formula  case  method  remark  result
pristine Co(0001)  reaction MoCl5 → MoCl5* (between the inhibitors) at a full inhibitor layer of acetic acid (bound by AcOH → C2H3O2* + ½ H2; 6.8 per nm²), less one molecule per cell,, 1.47 nm² slab cell, gas phase at 10 Pa  transition-state theory on rev-vdW-DF2//r2SCAN+rVV10  not checked against measurements; from a constrained structure, not a true saddle; other bonds change too; the adsorbed precursor is ionized, so this holds only at about one per cell; the inhibitors move aside, over an unknown barrier; the product can fall back, so it assumes a further step that takes 1 s; the top may be a constrained point on the way into the layer; with estimated vibrations  log10 of the net turnover frequency in s⁻¹ at 250 °C, neglecting competing reactions 4.1; log10 of the net turnover frequency in s⁻¹ at 400 °C, neglecting competing reactions 1.5; log10 of the net turnover frequency in s⁻¹ at 550 °C, neglecting competing reactions -1.3
amorphous SiO2 with 4.1 OH per 100 Å² of surface  reaction O-H* + MoCl5 → O-MoCl4* + HCl at a full inhibitor layer of butyltrihydroxysilane (bound by Si(nBu)(OH)3 + H* → SiC4H11O2* + H2O; 2.8 per nm²), 1.45 nm² slab cell, gas phase at 10 Pa  transition-state theory on rev-vdW-DF2//r2SCAN+rVV10  not checked against measurements; one patch of a glass that a learned potential made; the slab has a lower form; with estimated vibrations  log10 of the net turnover frequency in s⁻¹ at 250 °C, neglecting competing reactions -8.2; log10 of the net turnover frequency in s⁻¹ at 400 °C, neglecting competing reactions -6.5; log10 of the net turnover frequency in s⁻¹ at 550 °C, neglecting competing reactions -5.4
bare (100) face of TiN  reaction iPrOH → C3H7O* + H* (by C-H scission, with the H going to the surface's N; iPrOH = isopropanol), 1.16 nm² slab cell, gas phase at 10 Pa  transition-state theory on optB88-vdW//r2SCAN+rVV10  r2SCAN+rVV10 missed its lab check on sticking probabilities; its electronic state is in doubt; the product can fall back, so it assumes a further step that takes 1 s; with estimated vibrations  log10 of the net turnover frequency in s⁻¹ at 150 °C, neglecting competing reactions -15.6; log10 of the net turnover frequency in s⁻¹ at 250 °C, neglecting competing reactions -15.1; log10 of the net turnover frequency in s⁻¹ at 350 °C, neglecting competing reactions -14.7; log10 of the net turnover frequency in s⁻¹ at 450 °C, neglecting competing reactions -14.4
hydroxylated monoclinic ZrO2(-111), with 4.5 bridging OH per nm²  reaction C4H12NSi* + H2O → C4H13NOSi + H* at a full inhibitor layer of bis(dimethylamino)dimethylsilane (bound by SiMe2(NMe2)2 + H* → SiC4H12N* + C2H7N; 2.3 per nm²), 1.33 nm² cell, gas at 10 Pa  transition-state theory on ωB97M-V//r2SCAN+rVV10  r2SCAN+rVV10 missed its lab check on layers' densities and losses; a higher saddle may lie on the way; with estimated vibrations  log10 of the net turnover frequency in s⁻¹ at 150 °C, neglecting competing reactions -7.7; log10 of the net turnover frequency in s⁻¹ at 250 °C, neglecting competing reactions -4.8; log10 of the net turnover frequency in s⁻¹ at 350 °C, neglecting competing reactions -3.8; log10 of the net turnover frequency in s⁻¹ at 450 °C, neglecting competing reactions -3.3